Simulation summary

Within G0W0 from r2SCAN, with spin-orbit coupling where it matters, at 300 K, wurtzite GaSb (space group P63mc) is found to have a G0W0 hole density-of-states effective mass of 0.21 m_e. Within G0W0 from r2SCAN, with spin-orbit coupling where it matters, at 300 K, MgZnAs2 (space group Pca21) (start: r²SCAN, carriers: holes) is found to have a G0W0 hole density-of-states effective mass of 0.38 m_e. BaSr2O2(O2) (space group I4/mmm) was studied in G0W0 from r2SCAN, with spin-orbit coupling where it matters, at 300 K, where its G0W0 hole density-of-states effective mass equals 2.96 m_e. Within G0W0 from r2SCAN, with spin-orbit coupling where it matters, at 300 K, Zn2Sc3SbS8 (space group R-3m) (start: r²SCAN, carriers: holes) is found to have a G0W0 hole density-of-states effective mass of 3.57 m_e. Within G0W0 from r2SCAN, with spin-orbit coupling where it matters, at 300 K, BeAl2S4 (space group Pnma) (start: r²SCAN, carriers: holes) is found to have a G0W0 hole density-of-states effective mass of 4.08 m_e. Within G0W0 from r2SCAN, with spin-orbit coupling where it matters, at 300 K, Sr3PbSeS3 (space group P4/mmm) is found to have a G0W0 hole density-of-states effective mass of 0.76 m_e. Within G0W0 from r2SCAN, with spin-orbit coupling where it matters, at 300 K, ScInS2 (space group R-3m) is found to have a G0W0 hole density-of-states effective mass of 0.49 m_e. Within G0W0 from r2SCAN, with spin-orbit coupling where it matters, at 300 K, WMoS8 (space group P1) (start: r²SCAN, carriers: holes) is found to have a G0W0 hole density-of-states effective mass of 0.66 m_e. Within G0W0 from r2SCAN, with spin-orbit coupling where it matters, at 300 K, Hf2SnO6 (space group Pbcn) (start: r²SCAN, carriers: holes) is found to have a G0W0 hole density-of-states effective mass of 4.49 m_e.